Computed values

[DFT (r2SCAN)] CuF6Pb (P-1), gold atom occupying a copper lattice site, 1/4 substitution: maximum local spin moment = 0.798 μ_B